First-principles data

At the ωB97X-D3(BJ) level, gaseous NiMe (name: methylnickel) shows a d(Ni–C) of 1.909 Å.
At the PBE0-D3(BJ) level, gaseous Ni(CO)3(PH3) shows a d_Ni-C (central atom-ligand bond) of 1.788 Å, a d_Ni-P (central atom-ligand bond) of 2.191 Å, an IAO partial charge of the central Ni atom of 0.58 e and a q(Ni) of the central atom from Bader analysis of 0.36 e.
According to ωB97X-D3(BJ), the gas-phase protolysis Ni(CH2CHCH2)Cp + N2H4 → Ni(CH2CHCH2)(NH2NH) + CpH has a r(Ni–C) of the reacting bond in the first reactant of 2.08 Å, a Mayer bond order of the first reactant's reacting nickel–carbon bond of 1.74, a net charge on the Ni atom in reactant 1 by Hirshfeld partitioning of 0.10 e, a d(H–N) of the reacting bond in the second reactant of 1.02 Å and a BO_Mayer(H–N) of the reacting bond in reactant 2 of 0.99.
At the ωB97X-D3(BJ) level, the transition state for the gas-phase ligand-exchange reaction Ni(CH2CHCH2)2 + SiH2Cl2 → Ni(CH2CHCH2)Cl + SiH2ClCH2CHCH2 (singlet PES) shows a breaking nickel–carbon bond distance of 2.01 Å, a Mayer bond order of the scissile nickel–carbon bond of 1.52, a breaking silicon–chlorine bond distance of 2.50 Å, a Mayer bond order of the scissile silicon–chlorine bond of 0.44, a forming Ni–Cl bond length of 2.28 Å and a Ni–Cl Mayer bond order (forming bond) of 0.60.
According to ωB97X-D3(BJ), gaseous Ni(CO)2(thf)⁺ (doublet, cation of: dicarbonyl(tetrahydrofuran)nickel) has a centre-to-ligand Ni–C distance of 1.922 Å, a centre-to-ligand Ni–O distance of 1.928 Å, a C–Ni–C angle of 102 deg, a smallest C–Ni–O bond angle of 127 deg and a ∠(C–Ni–O)_max of 131 deg.
According to ωB97X-D3(BJ), gaseous Ni(CO)2(NH3) (name: amminedicarbonylnickel) has a centre-to-ligand Ni–C distance of 1.764 Å, a d(Ni–N) of 2.062 Å, a C–Ni–C angle of 120 deg and an angle between the Ni–C and Ni–N bonds of 120 deg.
At the ωB97X-D3(BJ) level, the product complex of the gas-phase ligand exchange Ni(CH2CHCH2)2 + AlH3 → NiH(CH2CHCH2) + AlH2(CH2CHCH2) (singlet) shows an interatomic distance R(Ni-C) for the bond cleaved during the reaction of 3.19 Å, a MBO of the Ni–C bond that breaks in the reaction of 0.07, an interatomic distance R(Al-H) for the bond cleaved during the reaction of 1.77 Å, a MBO of the Al–H bond that breaks in the reaction of 0.48, a nickel–hydrogen distance for the bond that the reaction forms of 1.57 Å and a Mayer bond index of the Ni-H bond that the reaction creates of 0.45.
According to ωB97X-D3(BJ), gaseous Ni(CO)(PMe3) (name: carbonyl(trimethylphosphine)nickel) has a centre-to-ligand Ni–C distance of 1.731 Å, a d(Ni–P) of 2.200 Å and an angle between the Ni–C and Ni–P bonds of 179 deg.